DFT results

Task: estimate the r2SCAN + spin-orbit coupling result for electrons in BiMg2VO6 (space group Cmcm).
Answer: Seebeck coefficient at 900 K (doping 1e+18 per cm³) -693 μV/K, Seebeck coefficient at 900 K (doping 1e+19 per cm³) -495 μV/K, Seebeck coefficient at 900 K (doping 1e+20 per cm³) -296 μV/K and Seebeck coefficient at 900 K (doping 1e+21 per cm³) -100 μV/K

Q: What does r2SCAN + spin-orbit coupling give for mobile electrons in cubic O7Sr2Ta2 (space group Fd-3m, No. 227)?
A: The Seebeck coefficient at 900 K (doping 1e+18 per cm³) is -741 μV/K, the Seebeck coefficient at 900 K (doping 1e+19 per cm³) is -543 μV/K, the Seebeck coefficient at 900 K (doping 1e+20 per cm³) is -347 μV/K and the Seebeck coefficient at 900 K (doping 1e+21 per cm³) is -162 μV/K.

Q: What does HSE06 + spin-orbit coupling give for holes in monoclinic Na2O6SnTe (space group P21/c, No. 14)?
A: The Seebeck coefficient at 900 K (doping 1e+18 per cm³) is 867 μV/K, the Seebeck coefficient at 900 K (doping 1e+19 per cm³) is 669 μV/K, the Seebeck coefficient at 900 K (doping 1e+20 per cm³) is 470 μV/K and the Seebeck coefficient at 900 K (doping 1e+21 per cm³) is 272 μV/K.

Q: What does HSE06 + spin-orbit coupling give for mobile electrons in bixbyite Lu2O3?
A: The Seebeck coefficient at 900 K (doping 1e+18 per cm³) is -529 μV/K, the Seebeck coefficient at 900 K (doping 1e+19 per cm³) is -333 μV/K and the Seebeck coefficient at 900 K (doping 1e+20 per cm³) is -152 μV/K.

Task: estimate the HSE06 + spin-orbit coupling result for holes in tetragonal H9Li5Pt2 (space group I4/mcm, No. 140).
Answer: Seebeck coefficient at 900 K (doping 1e+18 per cm³) 48 μV/K, Seebeck coefficient at 900 K (doping 1e+19 per cm³) 455 μV/K, Seebeck coefficient at 900 K (doping 1e+20 per cm³) 279 μV/K and Seebeck coefficient at 900 K (doping 1e+21 per cm³) 99 μV/K

Task: estimate the r2SCAN + spin-orbit coupling result for holes in orthorhombic AuBaLaSe2Te (space group Cmcm, No. 63).
Answer: Seebeck coefficient at 900 K (doping 1e+18 per cm³) 637 μV/K, Seebeck coefficient at 900 K (doping 1e+19 per cm³) 441 μV/K, Seebeck coefficient at 900 K (doping 1e+20 per cm³) 248 μV/K and Seebeck coefficient at 900 K (doping 1e+21 per cm³) 92 μV/K

Task: estimate the r2SCAN + spin-orbit coupling result for mobile electrons in rhombohedral AlLu3O6 (space group R-3, No. 148).
Answer: Seebeck coefficient at 900 K (doping 1e+18 per cm³) -524 μV/K, Seebeck coefficient at 900 K (doping 1e+19 per cm³) -328 μV/K, Seebeck coefficient at 900 K (doping 1e+20 per cm³) -153 μV/K and Seebeck coefficient at 900 K (doping 1e+21 per cm³) -86 μV/K

Task: estimate the hybrid DFT (HSE06) result for holes in SmNbO4 (space group C2/c).
Answer: Seebeck coefficient at 900 K (doping 1e+18 per cm³) 806 μV/K, Seebeck coefficient at 900 K (doping 1e+19 per cm³) 608 μV/K, Seebeck coefficient at 900 K (doping 1e+20 per cm³) 411 μV/K and Seebeck coefficient at 900 K (doping 1e+21 per cm³) 222 μV/K